Simulation summary

free-standing (010) slab of polar orthorhombic (Pca21) ZrO2 with 6 cation layers, P along c, 2×1 supercell, clean faces, 1 Ge_Zr per 54 Å² cell, dopants in the subsurface cation layer
functional: PBEsol on r2SCAN+rVV10 geometries
remark: the same calculation in r2SCAN+rVV10 missed its lab check
segregation energy of germanium relative to the middle of the film, negative if favourable: -0.325 eV per Ge